Computed values

AlN, complex formed by a substitutional germanium impurity at the aluminum site and a substitutional hafnium impurity at the aluminum site (Ge_Al–Hf_Al), charge -1, spin 1/2, about Cs symmetry, nucleus: N with 4 Al at 1.89 to 1.91 Å, 3.5 Å from the atom with the most spin, mean of 2 alike; PBEsol on HSE06 geometries; ¹⁴N Fermi contact hyperfine constant 6.12 MHz; ¹⁴N anisotropic hyperfine constant b (A∥ = a + 2b) 0.51 MHz; ¹⁴N NQCC 0.16 MHz; Voronoi atomic spin population ρ 0.021 electrons